First-principles data

Q: What does rev-vdW-DF2 give for SiF3* on W(110)?
A: The minimum adsorbate–surface F–W distance is 2.42 Å, the minimum adsorbate–surface Si–W distance is 2.49 Å and the length of the longest F-Si bond within the adsorbed species is 1.68 Å.

Q: What does binary-encounter-Bethe (BEB) theory on Hartree-Fock orbitals with an ωB97M-V threshold give for gaseous AlF3(NHMe2) (name: (dimethylamine)trifluoroaluminium) (remark: not checked against measurements)?
A: The total electron impact ionisation cross-section at 200 eV is 10.2 Å², the total electron impact ionisation cross-section at 500 eV is 6.47 Å² and the total electron impact ionisation cross-section at 1000 eV is 4.05 Å².

Task: estimate the DFT (r2SCAN) result for an In atom (bonded to 4 O at 2.05 to 2.12 Å) in a-In2O3 (defect-free, quenched sample 1) (remark: such values missed their lab check, which had only other elements; a learned potential made the glass).
Answer: C_Q (e²qQ/h) of ¹¹⁵In 186 MHz and asymmetry parameter η of the electric field gradient tensor 0.66

Q: What does DD-PBE0 on HSE06 geometries give for a hydrogen–silver defect pair (H_i–Ag_Si) in diamond cubic silicon (Fd-3m) (charge +1, spin 1/2, about C1 symmetry, nucleus: Si with 4 Si at 2.33 to 2.36 Å, 6.14 Å from the atom with the most spin) (remark: the isotropic part lacks core polarization)?
A: The ²⁹Si Fermi contact term is -7.11 MHz and the A_dip(²⁹Si) (A∥ = A_iso + 2A_dip) is -3.97 MHz.

Q: What does transition-state theory on r²SCAN+rVV10 with PBEsol's prefactor give for a single Mo adatom on a coherently strained Ru bilayer on a substrate of Rh(111) (remark: not checked against measurements; the slab's magnetism may be an artefact; the added element's arrangement is assumed)?
A: The surface-diffusion hop rate per path, lowest-barrier direction, 25 °C is 65 s⁻¹, the surface-diffusion hop rate per path, lowest-barrier direction, 100 °C is 9100 s⁻¹, the surface-diffusion hop rate per path, lowest-barrier direction, 250 °C is 2.5e+06 s⁻¹ and the surface-diffusion hop rate per path, lowest-barrier direction, 400 °C is 5.7e+07 s⁻¹.

Q: What does B3LYP-D4/C-PCM give for the second transition state in the aqueous cleavage of the In-O bond of In(OH)2(H2O)-OGa(OH)2(H2O) (a cluster model of an oxide of In, Ga, Zn or Sn, such as IGZO or ITO) by HF (3 further explicit waters, etchant at 1 mol/L, a path on which the metal first binds the new group; at this point: In-O breaks)?
A: The distance between the central In and the leaving O is 3.039 Å and the imaginary frequency (absolute value) is 127 cm^-1.

Q: What does r²SCAN+rVV10 give for HfO2 with the monoclinic P21/c crystal structure (clamped to the polar phase's (111) plane at -1% biaxial strain, in its own lowest orientation) (remark: the monoclinic phase is strongly distorted)?
A: The volumetric mass density is 10.119 g cm⁻³ and the effective polar phonon frequency ω_eff is 303 cm^-1.

Q: What does DFT (r2SCAN) give for interstitial O in a stack of amorphous Al2O3 between W(110) electrodes with 6.2 more O per nm² (1.3 Å from the electrode's outer plane at interface 2, 8.8×10¹³ per cm²) (remark: one site in one model)?
A: The defect-induced gain in Bader electrons of the electrode is -1.11, the minimum bond length at the O atom (O–Al bond) is 1.82 Å and the net atomic charge of O from Bader analysis is -1.36 e.

Q: What does r²SCAN+rVV10 give for a C atom (bonded to H, O and 2 C) of intact adsorbed iPrOH on clean AlN(10-10) (coverage 1.08 per nm²) (remark: at best metastable, as a reacted form is lower)?
A: The length of the C–H bond is 1.09 Å, the length of the C–O bond is 1.48 Å, the carbon–carbon bond length is 1.51 Å and the height relative to the topmost heavy atom of the surface before adsorption is 2.8 Å.

Task: estimate the HSE06-D3(BJ)//r²SCAN+rVV10 result for the reaction GaCl* + 2 F* → Ga vacancy + GaF2Cl(g) at a top Ga atom (originally bonded to 6 F) on GaF3(01-12) (6-fold coordinated site) (2.01 nm² cell) (remark: not checked against measurements).
Answer: E_des of the etch product 3.95 eV

Q: What does rev-vdW-DF2//r²SCAN+rVV10 give for the reaction H* + H* → H2(g) (recombinative desorption) at neighbouring atoms of two dimers in one row (Ge-H and Ge-H) on H-covered Si0.75Ge0.25(001)-2×1, coherently strained to Si (−1.0% in-plane strain) (2.36 nm² cell) (remark: not checked against measurements; one random arrangement of the alloy)?
A: The reaction energy with products at infinite separation is 1.54 eV.

Q: What does PBE0-D3(BJ)/SMD//B3LYP-D4 give for the aqueous cleavage of the Si-Si bond of SiH-Si at a corner of a ten-atom cage cut from silicon and capped with H, as on a (111) face (a cluster model of silicon) by HF (3 further explicit waters, etchant at 1 mol/L, associative path) (remark: this method missed its lab check)?
A: The maximum Gibbs energy rise from the reactants or any minimum to a later transition state at 25 °C is 133.2 kJ mol⁻¹ and the log10(k_Eyring/s⁻¹) per bond at 25 °C with 1 mol/L etchant is -10.5.

Task: estimate the transition-state theory on ωB97M(2)//PBE0-D3(BJ) result for the gas-phase reaction BCl3 + HF → BFCl2 + HCl (remark: not checked against measurements; the barrier from the reactants' complex may be much higher).
Answer: common logarithm of the pseudo-unimolecular rate constant in s⁻¹ at 200 °C with the co-reactant at 100 Pa -4.3, common logarithm of the pseudo-unimolecular rate constant in s⁻¹ at 300 °C with the co-reactant at 100 Pa -3.0 and common logarithm of the pseudo-unimolecular rate constant in s⁻¹ at 400 °C with the co-reactant at 100 Pa -2.0

Q: What does r²SCAN-D4//ωB97X-D3(BJ) give for an intermediate along the SiH3N(CH3)2 + SiHCl3 → SiH3SiCl3 + HN(CH3)2 silylation pathway in the gas phase (singlet, whose only reacting bonds are the old Si-N and the new H-N) (remark: not checked against measurements)?
A: The enthalpy minus the summed enthalpies of the isolated reactants, all at 298 K is 92.8 kJ mol⁻¹.

Q: What does r²SCAN-D4//ωB97X-D3(BJ) give for Cl⁻ production by DEA to gas-phase Y(SiH3)Cl2 with Y(SiH3)Cl as the neutral fragment (remark: not checked against measurements)?
A: The 0 K thermochemical limit for the reaction is 1.78 eV.

Task: estimate the r²SCAN-D4/SMD//B3LYP-D4 result for the aqueous oxidation of the Si-C bond of SiF3-CH3 (a cluster model of a low-k organosilicate) by HO2⁻ (3 further explicit waters, etchant at 1 mol/L, multistep oxidation) (remark: this method missed its lab check).
Answer: G_rel of the reactant complex (RC) at 25 °C, with the infinitely separated reactants set to zero 30.0 kJ mol⁻¹, ΔG(INT) vs. separated reactants (adduct, 25 °C) -23.5 kJ mol⁻¹, Gibbs energy of the second transition state relative to the separated reactants (Si-O forms, C-O forms, Si-C breaks, O-O breaks and H transfer, 25 °C) 26.3 kJ/mol and ΔG(separated reactants → product complex) at 25 °C -377.7 kJ mol⁻¹

Q: What does RPBE on rescaled PBEsol geometries give for a step running parallel to [011] on Al-terminated (100) terraces of nickel monoaluminide (NiAl) (Pm-3m) (unreconstructed, one layer high) (remark: the same calculation in r2SCAN+rVV10 missed its lab check)?
A: The line energy of an isolated step (extrapolated from terraces 4.0 to 12.1 Å wide) is 28.8 meV/Å.

Task: estimate the r²SCAN+rVV10 result for the reaction C4H12NSi* + NH3 → C4H14N2Si + H* at a full inhibitor layer of bis(dimethylamino)dimethylsilane (bound by SiMe2(NMe2)2 + H* → SiC4H12N* + C2H7N; 2.1 per nm²) on amorphous SiO2 with 4.1 OH per nm² (1.45 nm² cell) (remark: this method missed its lab check on layers' densities and losses; one patch of a glass that a learned potential made; the slab has a lower form).
Answer: activation energy from the adsorbed state 1.15 eV, ΔE‡ relative to the separated reactants 0.76 eV, ΔE_rxn (separated reactants → adsorbed products) 0.16 eV, net reaction energy with reactants and products at infinite separation 1.21 eV and ΔE_des (gaseous product) 1.05 eV

Task: estimate the PBE0-D3(BJ)/SMD//B3LYP-D4 with no outer waters result for the aqueous conversion of [Cu(C6H5O2)(H2O)3]⁺ (square pyramidal, doublet, ligand bound by 1 phenolic O and 1 phenolic OH, protonated at coordinated phenolic O) to [Cu(C6H5O2)(H2O)5]⁺ (octahedral, doublet, ligand bound by 1 phenolic O, protonated at phenolic O) (balanced by liquid water; ligand, in any protonation state: catecholate) (remark: not checked against measurements).
Answer: change in standard Gibbs free energy at 25 °C 10.5 kJ mol⁻¹

Task: estimate the r²SCAN with a full core hole result for the O atom (of those within 4 Å) whose 1s level changes most at an O vacancy (charge +2) in a-InGaZnO4 model prepared by cooling at 270 K/ps (remark: such values missed their lab check; a learned potential made the glass; some sites aren't minima in HSE06; some sites include a lasting rearrangement of the glass).
Answer: E_centroid (O K-edge XAS, 528–548 eV, 1 eV broadening, calibrated to expt. ZnO peak, avg. of 16 sites) 538.57 eV, centroid energy Ec of the O K-edge X-ray absorption spectrum (integration window 528–548 eV, 1 eV broadening, measured ZnO peak as energy calibrant, smallest value for 16 sites) 538.10 eV, highest O K-edge XAS centroid among 16 sites (528–548 eV window, 1 eV broadening, aligned to the experimental peak of ZnO) 538.87 eV, O K-edge centroid scatter (1σ, 16 sites) 0.23 eV, E_centroid (O K-edge XAS, 528–548 eV, 1 eV broadening, calibrated to expt. ZnO peak, avg. of the 3 sites bonded to 1 In + 2 Ga) 538.50 eV and spectral center of mass of the oxygen K-edge XAS within 528–548 eV, after 1 eV broadening and alignment to the measured ZnO peak, mean over the 4 oxygen sites whose bonded neighbors are 1 indium, 1 gallium and 2 zinc 538.49 eV

Task: estimate the transition-state theory on r²SCAN+rVV10 result for tetrakis(dimethylamido)hafnium adsorbed on a full inhibitor layer of trimethoxy(propyl)silane (bound by Si(nPr)(OMe)3 → SiC5H13O2* + CH2O* + ½ H2; 2.0 per nm²) on clean Mo(110) (1.54 nm² cell, gas at 10 Pa) (remark: not checked against measurements; with estimated vibrations).
Answer: log10(equilibrium coverage) of the molecularly adsorbed species at 250 °C, as a fraction of sites and with reactions neglected -8.5

Task: estimate the r²SCAN ΔSCF result for an In atom (with a share of the trapped electrons; neighbours O at 2.17, 2.24, 2.39 and 2.42 Å; nearest metal In at 3.04 Å; 3.83 Å from the defect) at interstitial H (charge -1; as a hydroxyl; nearest metals Ga at 2.4 Å, In at 2.6 Å, In at 2.7 Å, In at 2.8 Å and In at 3.2 Å) in amorphous phase of In-Ga-Zn-O with 4:1:1 cation stoichiometry (remark: not checked against measurements; a learned potential made the glass; metals trap two of the electrons, and in HSE06 such forms are almost never as stable as charge +1; includes a lasting rearrangement of the glass; without the cell's charged background, about 0.2 eV higher per unit of positive charge).
Answer: In 3d binding energy relative to the average for indium in the defect-free film -0.22 eV

Task: estimate the DFT (PBEsol) result for Pbcn-phase HfO2 with Mn substituting 6.25% of the cations, compensated by O vacancies at 3.12% of O sites (stress-free, one quasi-random Hf30Mn2O62 cell) (remark: not checked against measurements).
Answer: total energy relative to the ferroelectric orthorhombic phase (Pca21) 88.4 meV per formula unit

Task: estimate the HSE06 ΔSCF on r²SCAN geometries result for a hydrogen–fluorine defect pair (H_i–F_O) in β-gallium oxide (charge 0, on the O site with 3 Ga at 1.84 to 1.94 Å, atom: Ga with 1 H at 1.61 Å, 3 O at 1.86 to 1.89 Å and 1 F at 2.08 Å, 1.6 Å from the defect) (remark: such values missed their lab check, which had only other elements).
Answer: Ga 2p binding energy shift with respect to the corresponding site in the pristine bulk -0.22 eV and Ga 2p BE shift referenced to the mean over Ga sites in the pristine host -0.18 eV